First-principles data

Formula; Symmetry; Functional; Result
ZnScRhO4; Imma; r2SCAN; "b-axis electron effective mass 0.53 m₀; conduction-band effective mass along c 0.65 m₀; conduction-band effective mass along a 0.70 m₀"
AgPdY4; F-43m; r2SCAN; "second-order elastic constant C11 95.7 GPa; second-order elastic constant C12 42.8 GPa; second-order elastic constant C44 25.1 GPa"
Zr2AgAl; I4/mmm; r2SCAN; "mean atoms-in-molecules (AIM) charge on Zr 0.99 e; mean atoms-in-molecules (AIM) charge on Ag -1.30 e; mean atoms-in-molecules (AIM) charge on Al -0.68 e"
CoZr2Si2; C2/m; r2SCAN; second-order elastic constant C46 -0.2 GPa
NaRbSe; P4/nmm; r2SCAN+rVV10; "Na–Se nearest-neighbor distance 2.91 angstrom; Rb–Se nearest-neighbor distance 3.45 angstrom"
Gd2InSbO7; Imma; r2SCAN; "oxygen 2p occupation number per atom 5.0; centroid of the occupied O 2p PDOS (E_VBM = 0) -2.44 eV"
Mg14LaCa; P-6m2; r2SCAN; "absorption cross section per unit volume of a small sphere in water from 400 to 700 nm 13 μm²/μm³; absorption cross section per unit volume of a small sphere in water from 700 to 1350 nm 2.0 μm²/μm³"
VZr2Ge2; P4/mbm; r2SCAN; "first-neighbor distance r(Ge–Ge) 2.58 angstrom; V–Ge nearest-neighbor distance 2.66 angstrom; Zr–Ge nearest-neighbor distance 2.69 angstrom"
RuPuCa2O6; P21/c; r2SCAN+U; heat of formation -2.75 eV/atom
TlTiSbO4; P21/m; r2SCAN+rVV10; "m* of holes at 7° from the normal to (001) 2.1 m₀; m_h* along b 2.6 m₀; valence-band hole effective mass at an angle of 7° to a 4.5 m₀"
GaNi4La2Si; P-3m1; r2SCAN; "second-order elastic constant C11 186 GPa; second-order elastic constant C12 78.6 GPa; second-order elastic constant C13 67.2 GPa; second-order elastic constant C33 135 GPa; second-order elastic constant C44 17.9 GPa; second-order elastic constant C14 2.1 GPa"
BaMgAgBi2; I-4m2; r2SCAN+rVV10; "L* value 71; a* (CIELAB colour) -1; b* value -6; chroma in the CIE L*a*b* colour space 6"
ZrNi2Na2S4; P-1; r2SCAN; "unsigned quadrupole coupling constant (QCC) of Ni 26.6 MHz; highest NQR transition frequency for Ni 13.3 MHz; electric field gradient V_zz at Zr 2.38 ×10²¹ V/m²; electric field gradient asymmetry η at the zirconium nucleus 0.89; unsigned quadrupole coupling constant (QCC) of Zr 10.1 MHz; highest NQR transition frequency for Zr 2.73 MHz"
C8H8O4Zn; P-1; r2SCAN+rVV10; "m_h* along b 2.9 m₀; valence-band hole effective mass at an angle of 4° to a 37 m₀"
Fe2CdKBr8; C2/m; r2SCAN+U+rVV10; "bromine 4p occupation number per atom 5.6; E_F-referenced center of mass of the occupied Br 4p partial DOS -2.40 eV"
Ga2La4O; I4/mmm; r2SCAN; "absorption cross section per unit volume of a small sphere in water from 400 to 700 nm 21 μm²/μm³; absorption cross section per unit volume of a small sphere in water from 700 to 1350 nm 6.2 μm²/μm³"